| Formula | Space group | Case | Functional | Remark | Result |
|---|---|---|---|---|---|
| InGaAs2 | - | arsenic recoil atom, CuAu-type ordered zinc blende, 2 Ga + 2 In nearest neighbours, 144-atom supercell, 0 K, PKA along [-1 0.89 0.53], 12° from the nearest bond, impact parameter 0.5 Å to the Ga atom 2.4 Å ahead along the path | r2SCAN molecular dynamics | - | peak displacement of the struck atom (6.91 eV recoil) 0.88 angstrom; peak displacement of the struck atom (8.29 eV recoil) 0.94 angstrom; peak displacement of the struck atom (9.95 eV recoil) 1.41 angstrom; peak displacement of the struck atom (10.9 eV recoil) 1.07 angstrom; peak displacement of the struck atom (11.9 eV recoil) 1.16 angstrom |
| Cl:Si0.5Ge0.5(100)-2×1 with one terminal Cl on each of the two atoms of every dimer | - | one impact of a neutral 15 eV Ar atom, normal-incidence trajectory aimed 0.1 Å off the highest atom (Cl), 0.10 Å from Cl at height 2.0 Å above the top and 0.75 Å from top-level Ge, slab at 0 K, depths from the highest host atom, positive downward | r2SCAN molecular dynamics | one trajectory, not a mean | instantaneous depth of the bombarding particle 1.3 fs into the trajectory -5.73 angstrom; instantaneous depth of the bombarding particle 8.9 fs into the trajectory -5.08 angstrom; instantaneous depth of the bombarding particle 16.6 fs into the trajectory -4.43 angstrom; instantaneous depth of the bombarding particle 25.1 fs into the trajectory -3.79 angstrom; instantaneous depth of the bombarding particle 29.5 fs into the trajectory -3.56 angstrom; instantaneous depth of the bombarding particle 54.4 fs into the trajectory -3.58 angstrom |
| Si-rich a-SiN:H with 13 at.% H (Si52N56H16 model) | - | reaction Si-H + H2 → Si-H + H2 of one molecule with one Si-H bond, at one 1.49 Å bond picked for a low transition state, with the attacked Si bonded to 1 H, 2 N and 1 Si, and the leaving H to 1 Si | r2SCAN+rVV10 | the glass is a bond-switching model | calculated Γ-point band gap of the cell before the molecule is introduced 2.65 eV; calculated Eg (supercell, Γ, pre-reaction complex) 2.66 eV; calculated zone-center band gap of the transition-state supercell 2.67 eV; calculated supercell band gap at Γ in the product state 2.65 eV |
| H3PO4-mediated splitting of the Zr–O bond in the ZrF3-OSi(OH)3 cluster model of zirconium silicate in aqueous media | - | explicit solvation by 3 further H2O, 1 mol dm⁻³ etchant, mechanism in which the metal first coordinates the new ligand | ωB97M-V/C-PCM//B3LYP-D4 | this method missed its lab check; includes the metal's uptake of water; the metal may hold too few waters; forms with a further bridge, which can be much lower, were left out | ΔGPC relative to isolated reactants (T = 25 °C) -118.1 kJ/mol |
| amorphous indium-gallium oxide (1:2 In:Ga) | - | In atom (neighbours O at 2.06, 2.12, 2.14, 2.21 and 2.29 Å; nearest metal In at 3.12 Å; 2.2 Å from the defect) at an O vacancy (charge +2; the missing O was bonded to 2 In and 1 Ga; nearest metals In at 2.2 Å, In at 2.3 Å, Ga at 2.8 Å, Ga at 3.3 Å and Ga at 3.5 Å) | r2SCAN ΔSCF | not checked against measurements; a learned potential made the glass; includes a lasting rearrangement of the glass; without the cell's charged background, about 0.2 eV higher per unit of positive charge | ΔBE(In 3d) relative to the In mean in the defect-free film 0.61 eV |
| α-quartz SiO2 | P3221 | B on Si's site next to Zr on Si's site, charge 0, spin 1/2, about C1 symmetry, nucleus: Zr with 5 O at 1.91 to 2.84 Å, part of the defect, 2.06 Å from the atom with the most spin | r2SCAN on HSE06 geometries | the isotropic part lacks core polarization; in a test radical the isotropic part was over 25% off the all-electron value | ⁹¹Zr anisotropic hyperfine coupling constant b (A∥ = a + 2b) -5.29 MHz |
| P42/nmc-phase HfO2 whose cation sites are 6.25% Ca and whose O sites are 3.12% vacant, the vacancies compensating the dopant | - | polar-phase (111) in-plane lattice, ε∥ = 0%, this phase in its lowest-energy epitaxial orientation, single quasirandom Hf30Ca2O62 supercell | HSE06 on r2SCAN+rVV10 geometries | not checked against measurements; the tetragonal cell is distorted, and is tetragonal only on average | ΔE_HOMO relative to the polar Pca2_1 film, aligned at the anions -0.02 eV; ΔE_CBM vs polar Pca21 film (anion alignment) 0.63 eV |
| HF2⁻ attack on Zn(OH)(H2O)2–OGa(OH)2(H2O) with Zn–O bond rupture in water (molecular model of indium, gallium, zinc or tin oxides such as IGZO or ITO) | - | explicit solvation by 3 further H2O, 1 mol dm⁻³ etchant, mechanism in which the metal first coordinates the new ligand | LC-ωPBE-D3(BJ)/SMD//B3LYP-D4 | this method missed its lab check; includes the metal's uptake of water; the metal may hold too few waters; forms with a further bridge, which can be much lower, were left out | Gibbs free energy of the reactant complex relative to the separated reactants at 25 °C -10.1 kJ/mol; Gibbs free energy of the first intermediate (bond intact, new non-water ligand on the metal) relative to the separated reactants at 25 °C -18.5 kJ/mol; ΔG‡(TS2) with respect to the separated reactants for Zn–F bond formation at 25 °C -2.8 kJ/mol; Gibbs free energy of the second intermediate (bond intact, new non-water ligand on the metal) relative to the separated reactants at 25 °C -20.2 kJ/mol |
| hydrogen interstitial near the interface between orthorhombic Hf0.5Zr0.5O2(100) and amorphous Al2O3 | - | 0.9 Å into the orthorhombic Hf0.5Zr0.5O2 from interface 2, bonded to 1 O at charge +1, bonded to 1 Al + 1 Hf + 1 Zr at charge -1, Fermi level at the VBM of orthorhombic Hf0.5Zr0.5O2, against H2 molecules | HISS | one site in one model; not checked against measurements | formation energy of the defect with charge q = +1 -3.38 eV; formation energy of the defect with charge q = -1 5.39 eV |
| H_i close to the Si(001)–Al2O3 boundary | - | Al2O3 on the lower Si(001) face, interface 2, 7.9 Å into the Si, bonded to 2 Si for q = +1, to 1 Si for q = -1 | HSE06 | one site in one model; a metastable level; this method missed its lab check; includes rebonding | charge transition level above the Si VBM for -1 → 0, at the fixed geometry of the initial charge state 0.35 eV; E(q = 0, geometry of q = -1) − E(q = 0, relaxed geometry) 0.35 eV; mass-weighted atomic displacement on charge capture or emission, ΔQ (0/-1) 5.1 amu^½ Å |
| bare Mo(110) | - | C atom (bonded to O and 2 C, and to Mo of the surface; C-O 1.42 Å, C-C 1.47 to 1.51 Å, C-surface Mo 2.36 Å; one of 2 alike) of intact adsorbed Ru(acac)3, coverage 0.65 per nm² | RPBE ΔSCF on r2SCAN+rVV10 geometries | its lab check passed, but had no case like this; partly dissociated, with a bond stretched by over 18%; at best metastable, as a reacted form is lower | C 1s binding energy (referenced to the Fermi level, calibrated to one measured line) 285.45 eV |
| HCOO on acac-precovered Ru(10-15) (1.8 acac/nm²) | - | 1.69 nm² cell, acac: acetylacetonate | r2SCAN+rVV10//rev-vdW-DF2 | the same calculation in rev-vdW-DF2 missed its lab check on clean surfaces | ΔEf (vs. H2O(g), CH4(g), H2(g)) -0.09 eV |
| Ge(111) with a single hydrogen atom chemisorbed on each first-layer germanium atom | - | etch step (*Ge)GeH2F → *GeF + GeH2(g) (GeH2 leaving), A_cell = 1.25 nm² | r2SCAN+rVV10 | this method missed its lab check on desorption | reaction energy (products separated) 2.40 eV |
| HfZrO4 | Pc | Hf-site Ti, total spin moment of 1 μB in the +1 charge state and 0 μB in the 0 charge state | HISS | the same atoms are lower as another defect; such values missed their lab check | emission linewidth at 0 K for electron capture by the +1 charge state 0.57 eV |
| Ta2O5 in non-crystalline form | - | reaction Ta-O + HCl → Ta-Cl + H-O of one molecule with one Ta-O bond, for the bond with the lowest-energy transition state found | PBE0-D3(BJ) on r2SCAN+rVV10 geometries | barely checked against measurements; a learned potential made the glass; probably about 0.2 eV too low, to judge by coupled cluster on molecules; the search is unsure in glasses with a metal; the molecule may have easier ways to react; the attacked bond doesn't fully break; a higher saddle may lie on the way | ETS − E(lowest state of the molecule beside the bond) 0.26 eV |
| gaseous Y(vinyl)3 | - | name: trivinylyttrium | binary-encounter-Bethe (BEB) theory on G0W0 levels//ωB97X-D3(BJ) | not checked against measurements | total electron-impact ionization cross section Q_ion(10 eV) 0.432 Å²; total electron-impact ionization cross section Q_ion(12 eV) 2.15 Å²; total electron-impact ionization cross section Q_ion(15 eV) 4.89 Å²; total electron-impact ionization cross section Q_ion(20 eV) 9.53 Å²; total electron-impact ionization cross section Q_ion(30 eV) 15.8 Å²; total electron-impact ionization cross section Q_ion(50 eV) 20.5 Å² |
| gaseous Ga(tBu)2 | - | name: bis(tert-butyl)gallium | G0W0@ωB97X-D3(BJ)//ωB97X-D3(BJ) | not checked against measurements | binding energy of occupied level 1 counted down from the HOMO, degenerate levels counted once 6.6 eV; binding energy of occupied level 2 counted down from the HOMO, degenerate levels counted once 8.1 eV; binding energy of occupied level 3 counted down from the HOMO, degenerate levels counted once 8.6 eV; binding energy of occupied level 4 counted down from the HOMO, degenerate levels counted once 11.1 eV; binding energy of occupied level 5 counted down from the HOMO, degenerate levels counted once 11.6 eV; binding energy of occupied level 6 counted down from the HOMO, degenerate levels counted once 11.8 eV |
| porous low-k organosilicate glass (SiCOH) with two methyl groups per three Si atoms (simulated as Si27C18O45H54) | - | reaction Si-CH3 + HBr → Si-Br + CH4 of one molecule with one Si-CH3 bond, one site picked for a low-lying TS, d(Si–C) = 1.84 Å, attacked Si bound to 3 O + 1 C, leaving C to 3 H + 1 Si, ∠Si–C–X = 111°, 111°, 112° | PBE0-D3(BJ) on r2SCAN+rVV10 geometries | the glass is a bond-switching model | calculated Γ-point band gap of the cell before the molecule is introduced 7.70 eV; calculated Eg (supercell, Γ, pre-reaction complex) 7.35 eV; calculated zone-center band gap of the transition-state supercell 5.58 eV; calculated supercell band gap at Γ in the product state 7.53 eV |
| 4H-SiC | P63mc | Mg on Si's site next to Sc on Si's site, 4H polytype, charge -1, spin 1, on the hexagonal site of Si and the quasi-cubic site of Si, about C1 symmetry, nucleus: Mg with 4 C at 2.06 to 2.14 Å, part of the defect, 2.09 Å from the atom with the most spin | HSE06 | the ground state is unsure | e²qQ/h for ²⁵Mg -14.3 MHz; quadrupole asymmetry parameter 0.82; local spin population from Voronoi analysis 0.073 electrons; l = 0 projected spin population in the atom's PAW sphere -0.004 electrons; site-projected net spin of p character (PAW sphere) 0.024 electrons; d-projected spin magnetization within the atom's PAW sphere 0.011 electrons |
| CdTe | F-43m | sheared along [100] on (001), cell otherwise free to relax | r²SCAN | - | true shear stress at a shear strain of 21% 4.14 GPa; true shear stress at a shear strain of 24.5% 4.80 GPa; true shear stress at a shear strain of 25.8% 5.00 GPa; true shear stress at a shear strain of 26.5% 5.06 GPa; true shear stress at a shear strain of 26.9% 5.06 GPa; true shear stress at a shear strain of 27.4% 4.93 GPa |
| planar-constrained hexagonal h-GaN with 8.33% of the cations replaced by Ca and 8.33% by Zr | - | lattice-matched in plane to wurtzite (0001), biaxially strained by +2%, one SQS supercell (Ga40Ca4Zr4N48) | r2SCAN+rVV10 | - | average effective coordination number of N 3.2; mean N bond length 1.932 angstrom |
| Nb2N | P-31m | vacancy-assisted Rh migration, substituting for Nb, as a complex with a vacant Nb site | r²SCAN | not checked against measurements | impurity–vacancy binding energy (positive if attractive) 0.49 eV |
| CH3 adsorbed on Al/Cu-terminated θ-CuAl2(101) | - | - | rev-vdW-DF2 | - | nearest-neighbour C_ads–Al_surf distance 2.00 angstrom; length of the C–H bond in the adsorbed state 1.10 angstrom |
| m-ZrO2 | - | Ta-Si pair (Ta_Zr–Si_Zr), charge +1, atom: Si with 4 O at 1.64 to 1.71 Å, part of the defect | r2SCAN ΔSCF | such values missed their lab check; the frozen core may make Si's shifts 10 to 20% too large | Si 2p binding energy minus that of silicon substituting for zirconium in charge state 0 0.03 eV; Si 2p initial-state CLS vs. Si_Zr (q = 0) 0.02 eV; core-hole screening contribution to the Si 2p binding-energy shift with respect to substitutional Si_Zr with charge 0 0.01 eV |